Calculated properties

orthorhombic NiSi (space group Pnma), vacancy-assisted indium migration, on Si's site, paired with a vacancy of Si, axes b < a < c
functional: optB86b-vdW on r²SCAN geometries
remark: not checked against measurements
vacancy–solute binding energy, positive for attraction: 0.17 eV